Simulation summary

V_C near the interface of SiO2 on the 4H polytype of SiC, (1-100) face, interface 1, 3.7 Å deep in SiC (4H polytype), site with Si coordination number 4 by HSE (remark: one site in one model; this method missed its lab check) => vertical transition level for charge 0 to -1 above the VBM of 4H-SiC 3.28 eV, Franck-Condon relaxation energy in charge state -1 after the vertical transition from 0 0.55 eV, vertical transition level for charge -1 to 0 above the VBM of 4H-SiC 2.10 eV, Franck-Condon relaxation energy in charge state 0 after the vertical transition from -1 0.63 eV, configuration coordinate displacement ΔQ for the 0/-1 transition 2.2 amu^½ Å
interstitial O near the interface of Al2O3 on 4H-SiC(0001), 5.0 Å into the 4H-SiC from interface 2, the C face, (000-1), of 4H-SiC against Al2O3, bonded to 1 C + 2 Si at charge +2, bonded to 3 Si at charge -2 by HSE (remark: one site in one model; involves a charge that breaks a bond of the interface's own; this method missed its lab check; includes rebonding) => vertical transition level for charge -1 to 0 above the VBM of 4H-SiC -0.05 eV, Franck-Condon relaxation energy in charge state 0 after the vertical transition from -1 2.59 eV, configuration coordinate displacement ΔQ for the 0/-1 transition 14.1 amu^½ Å